Calculated properties

- amorphous InGaZnO4 with a surface OH density of 6.9 nm⁻², I atom (bonded to Si; accepting 2 H bonds from O) of intact adsorbed SiH2I2, coverage 0.86 × 10¹⁴ cm⁻²: HSE06 ΔSCF on r2SCAN+rVV10 geometries (remark: its lab check passed, but had no case like this; one small patch, and a learned potential made the glass; the surface is metastable, as it has a lower form; at best metastable, as a reacted form is lower) core-level I 3d5/2 binding energy (from the vacuum level of the adsorbate-free surface, calibrated to one measured line) 624.15 eV
- vacuum-separated HfO2 (010) slab containing 4 cation planes and constructed from the antipolar orthorhombic structure (space group Pbca), indices defined for lattice constants 10.0, 5.2, 5.0 Å, nothing adsorbed: r2SCAN+rVV10 (remark: not checked against measurements; it may have no barrier to the lower form; only metastable) surface energy (mean of both faces) 2.2 J/m², energy relative to the bulk monoclinic (P21/c) phase 880.9 meV per cation, energy above the lowest structure found for this film 15 meV per cation, magnitude of the difference between its faces' vacuum levels 0.00 eV
- SiCl3CH2CHCH2* dissociation into CH2CHCH2* and SiCl3* on the Ni/Si-terminated NiSi(111) surface: RPBE//rev-vdW-DF2 (remark: not checked against measurements) reaction energy (each species adsorbed separately) -0.85 eV
- GaN, vacant nitrogen site, charge +3, atom: Ga with 3 N at 1.87 Å, 2.3 Å from the defect: r2SCAN ΔSCF (remark: such values missed their lab check, which had only other elements) core-level Ga 2p binding-energy shift (relative to the perfect crystal) 1.96 eV, initial-state part of the Ga 2p shift (relative to the perfect crystal) 2.08 eV, final-state (screening) part of the Ga 2p shift (relative to the perfect crystal) -0.12 eV
- bare W(110) surface, reaction Mo(NtBu)2(NMe2)2 → Mo(NtBu)2(NMe2)* + NMe2* (Mo(NtBu)2(NMe2)2 = bis(tert-butylimido)bis(dimethylamido)molybdenum) at a full inhibitor layer of aniline (bound by aniline → C6H6N* + ½ H2; 2.0 per nm²), less one molecule per cell,, supercell area 1.48 nm², p_gas = 10 Pa: transition-state theory on rev-vdW-DF2//r2SCAN+rVV10 (remark: not checked against measurements; with estimated vibrations) log10 of the net rate per site in s⁻¹, ignoring competing reactions (150 °C) 4.2, log10 of the net rate per site in s⁻¹, ignoring competing reactions (250 °C) 4.1, log10 of the net rate per site in s⁻¹, ignoring competing reactions (350 °C) 2.5
- bare Ta(110), O atom (in CO; bonded to C, and to 3 Ta of the surface) of the adsorbed product of the step Ru(dmbd)(CO)3 → Ru(dmbd)(CO)2* + CO* (dmbd = 2,3-dimethylbutadiene), coverage 0.81 per nm²: PBEsol ΔSCF on r2SCAN+rVV10 geometries (remark: its lab check passed, but had no case like this; the product may have lower forms) core-level O 1s binding energy (from the Fermi level, calibrated to one measured line) 532.47 eV
- R-stacked bilayer MoS2 sliding from the AbA BcB to the AbA CaC configuration, P_⊥ = 0.5 GPa, sites bottom → top, anions uppercase: r2SCAN+rVV10 (remark: this method missed its lab check) width of a shear domain wall (Frenkel-Kontorova model) 3.78 nm
- aqueous C6H6NO6³⁻, singlet; ligand, in any protonation state: nitrilotriacetate: ωB97M-V/SMD//B3LYP-D4 with no outer waters intrinsic atomic orbital charge on the most negative donor atom -0.80 e
- HfGe2 (Cmcm, #63), after r2SCAN structural relaxation, unit cell with c < a < b: r2SCAN with spin–orbit coupling product ρλ of resistivity and mean free path (constant mean free path, along a) 20.0 ×10⁻¹⁶ Ω m², product ρλ of resistivity and mean free path (constant mean free path, along b) 48.8 ×10⁻¹⁶ Ω m², product ρλ of resistivity and mean free path (constant mean free path, along c) 17.5 ×10⁻¹⁶ Ω m², product ρλ of resistivity and mean free path (constant mean free path, from the conductivity's mean over directions) 23.5 ×10⁻¹⁶ Ω m²
- lead film strained to the in-plane lattice constant of monolayer WSe2, 3 ML: r2SCAN+rVV10 work function 4.14 eV, shortest distance from the first layer to substrate Se 3.82 Å, Bader charge per atom of the first layer 0.06 e, magnitude of the top layer's Hirshfeld spin moment per atom 0.00 μB
- N(CH3)2 adsorbed on the Mo (110) facet: r2SCAN+rVV10//rev-vdW-DF2 (remark: the same calculation in rev-vdW-DF2 missed its lab check) formation energy (against CH4(g), NH3(g) and H2(g)) 0.66 eV
- K–Co pair (neutral atoms, isolated), lowest-energy state found, with respect to the isolated atoms: scalar-relativistic LDA (remark: not checked against measurements) interaction energy (1.8 Å apart) -0.300 eV, interaction energy (2 Å apart) -0.962 eV, interaction energy (2.2 Å apart) -1.294 eV, interaction energy (2.4 Å apart) -1.579 eV
- beta-Si3N4 (P63/m), P on Si's site next to a vacancy of Si, charge -3, atom: N with 2 Si at 1.61 to 1.62 Å, 1.9 Å from the defect: HSE06 ΔSCF on r2SCAN geometries (remark: such values missed their lab check) core-level N 1s binding-energy shift (relative to the same site in the perfect crystal) -4.06 eV, core-level N 1s binding-energy shift (relative to the mean over N's sites in the perfect crystal) -3.96 eV
- Si, interstitial hydrogen atom paired with an interstitial hydrogen atom, ground-state structure at each charge state q: DD-r2SCAN relaxation volume (charge 0) 5.0 Å³, slope of the formation energy with tensile biaxial strain in the (001) plane (charge 0, minimum over orientations) -45 meV/%, slope of the formation energy with tensile biaxial strain in the (001) plane (charge 0, maximum over orientations) -37 meV/%, slope of the formation energy with tensile strain under uniaxial stress along [110] (charge 0, minimum over orientations) -21 meV/%, slope of the formation energy with tensile strain under uniaxial stress along [110] (charge 0, maximum over orientations) -17 meV/%
- reaction AlH2(Cp)* → AlH2* + (Cp)* on Al/Sc-terminated Al3Sc(111): optB88-vdW//rev-vdW-DF2 (remark: this method puts whole depositions too far uphill) reaction energy (each species adsorbed separately) -0.92 eV
- single Al adatom on bare W-terminated WC(0001), before reaction with the surface: PBEsol (remark: the same calculation in r2SCAN+rVV10 missed its lab check) binding energy against the free atom (positive if bound) 3.44 eV